Q: What does r2SCAN give for YCu4Ge2 in P4_2/mnm?
A: The DOS at the Fermi level is 0.39 per eV per atom.

Task: estimate the r2SCAN result for Sc4RhCu2In in R-3m.
Answer: resistivity × MFP, worst axis 16.3 ×10⁻¹⁶ Ω m²

Task: estimate the r2SCAN+rVV10 result for BiSn5Te4 in I4/mmm.
Answer: Bi 6s electron count per atom (filled states) 1.8, Bi 6s-band center vs. E_F (occupied states) -10.80 eV, Bi 6p electron count per atom (filled states) 3.3, Bi 6p-band center vs. E_F (occupied states) -2.65 eV, Sn 5s electron count per atom (filled states) 1.8 and Sn 5s-band center vs. E_F (occupied states) -6.45 eV

Q: What does r2SCAN give for TiPdZn in Ama2?
A: The Ti 3d electron count per atom (filled states) is 3.0, the Ti 3d-band center vs. E_F (occupied states) is -1.97 eV, the Pd 4d electron count per atom (filled states) is 9.3, the Pd 4d-band center vs. E_F (occupied states) is -3.85 eV, the Zn 3d electron count per atom (filled states) is 9.9 and the Zn 3d-band center vs. E_F (occupied states) is -7.71 eV.

Task: estimate the r2SCAN+rVV10 result for C11H9ClN2O4 in P-1.
Answer: m_e* along b 8.3 m_e and electron mass 6° off the [10−1] direction 25 m_e

Task: estimate the r2SCAN+rVV10 result for Cu2VS4 in P-42m (remark: metallic, and in good metals electrons carry most of the heat).
Answer: K/μ 2.30, compressional wave velocity 3.59 km s⁻¹, shear wave velocity 1.88 km s⁻¹, average sound velocity 2.11 km s⁻¹, Debye temperature T_D 229 K and glass limit of κ_lat 0.55 W/m-K

Task: estimate the r2SCAN result for PtGeSe in P2_1/c.
Answer: platinum 5d density of states at the Fermi energy per eV per platinum atom 0.004, germanium 4s density of states at the Fermi energy per eV per germanium atom 0.002, germanium 4p density of states at the Fermi energy per eV per germanium atom 0.002 and selenium 4p density of states at the Fermi energy per eV per selenium atom 0.004

Q: What does r2SCAN give for LuNiOsSi2 in I-4m2?
A: The formation energy is -0.8 eV atom⁻¹.

Q: What does r2SCAN+rVV10 give for Y7FeCl12 in R-3?
A: The EFG tensor eigenvalue V_zz for Fe is 8.50 ×10²¹ V/m² and the η of the EFG at Fe is 0.24.

Task: estimate the r2SCAN result for Sc2Pt2Zn in Immm.
Answer: L* 73, CIELAB a* (+ red, − green) 4, CIELAB b* 8 and colour coordinate C* (CIELAB) 9

Q: What does HSE06 give for Ruddlesden–Popper Sr4Cr3O10?
A: The largest absolute integrated magnetization in any Cr atomic sphere is 1.65 μB.

Q: What does r2SCAN+rVV10 give for C22H22CuN8O4 in P-1?
A: The mean atomic volume is 10 Å³/atom.

Q: What does r2SCAN give for Sr2Mg3Au6 in R-3c?
A: The electronic density of states N(E_F) with SO coupling is 0.36 per eV per atom.

Q: What does r2SCAN give for TiV2Ga in Ama2 (remark: metallic, and in good metals electrons carry most of the heat)?
A: The K/μ is 1.77, the compressional wave velocity is 5.97 km s⁻¹, the shear wave velocity is 3.39 km s⁻¹, the average sound velocity is 3.77 km s⁻¹, the Debye temperature T_D is 457 K and the glass limit of κ_lat is 1.2 W/m-K.

Q: What does r2SCAN give for CaY3Mg4 in P4/mmm?
A: The magnitude of the Mg quadrupole coupling constant is 1.23 MHz and the highest Mg NQR frequency is 0.328 MHz.

Task: estimate the r2SCAN result for CrRuIr2 in P4/mmm.
Answer: intensity reflection coefficient at 450 nm 68 %, intensity reflection coefficient at 550 nm 66 %, intensity reflection coefficient at 633 nm 63 % and intensity reflection coefficient at 650 nm 61 %

Task: estimate the r2SCAN+U result for NiRuSbO6 in P-31c.
Answer: Sb 5p electron count per atom (filled states) 1.0, antimony 5p band centre (filled states only, valence band top at zero) -5.38 eV, O 2p electron count per atom (filled states) 4.9 and oxygen 2p band centre (filled states only, valence band top at zero) -3.33 eV

Task: estimate the r2SCAN result for LaSc2 in P-3m1.
Answer: resistivity × MFP, worst axis 34.3 ×10⁻¹⁶ Ω m² and transport spin polarisation 46 %

Q: What does r2SCAN+rVV10 give for C13H16N4O3 in P-1?
A: The mean atomic volume is 9 Å³/atom.

Task: estimate the r2SCAN result for La2Rh2Al in C2/c.
Answer: free-carrier plasma energy without interband screening 2.34 eV, minimum unscreened ħω_p over polarizations 2.09 eV, first (lowest) plasmon energy 11.72 eV, solar absorptance of an opaque sample 43 %, visible transmittance T_vis at a film thickness of 10 nm 24 % and energy width ΔE of the hyperbolic window 0.00 eV

Q: What does r2SCAN give for ZrCuAl2 in P4/mmm?
A: The magnitude of the Cu quadrupole coupling constant is 18.2 MHz, the highest Cu NQR frequency is 9.09 MHz, the EFG tensor eigenvalue V_zz for Al is 2.69 ×10²¹ V/m², the η of the EFG at Al is 0.03, the magnitude of the Al quadrupole coupling constant is 9.52 MHz and the highest Al NQR frequency is 2.86 MHz.

Task: estimate the r2SCAN result for ThCoC2 in Amm2.
Answer: elastic constant C11 298 GPa, elastic constant C12 115 GPa, elastic constant C13 104 GPa, elastic constant C22 360 GPa, elastic constant C23 191 GPa and elastic constant C33 314 GPa

Task: estimate the r2SCAN result for MnSc2ZrS6 in R3.
Answer: mean atomic volume 21 Å³/atom

Q: What does r2SCAN give for Co3ZnAl4 in P4/mmm?
A: The calculated E_gap is 0.0 eV.